Calculated properties

According to r²SCAN, NaLiB12C2 (Imma) has a net moment of 0.00 μB per atom.
According to r2SCAN+rVV10, I2NbSeTe (P-1) has a net moment of 0.00 μB per atom.
At the HSE level, CdHfO8Ta2 (C2/c) shows a net moment of 0.00 μB per atom.
According to r²SCAN, Li2NaNi2O4 (C2/m) (remark: the magnetic order is undecided) has a net moment of 0.11 μB per atom.
According to r²SCAN, N2Se2TiY2 (I41/acd) has a net moment of 0.00 μB per atom.
At the r²SCAN level, zirconium digermanide (P6222) shows a net moment of 0.00 μB per atom.
At the HSE level, NbCuAu7In (Cm) (remark: the magnetic order is undecided) shows a net moment of 0.00 μB per atom.
At the r2SCAN+rVV10 level, Be3MgSe4 (Pm) shows a net moment of 0.00 μB per atom.
According to r2SCAN+U+rVV10, O6TeW (Pn-3) has a net moment of 0.00 μB per atom.
According to r²SCAN, TiTaN2 (R3m) has a net moment of 0.00 μB per atom.
At the r2SCAN+D4 level, CuTe2 (P-3m1) shows a net moment of 0.00 μB per atom.
According to GGA-PBEsol, Ba2Y2(CN2)5 (C2/m) has a net moment of 0.00 μB per atom.
At the HSE level, Be2S3Zn (Cmc21) shows a net moment of 0.00 μB per atom.
According to r²SCAN, Au2Cd4Hg2Pd3 (I4/mmm) has a net moment of 0.00 μB per atom.
At the r²SCAN level, CdNTi2 (C2/m) shows a net moment of 0.00 μB per atom.
At the HSEsol level, N30Pm30SSn (R-3) (remark: 4f moments left out) shows a net moment of 0.00 μB per atom.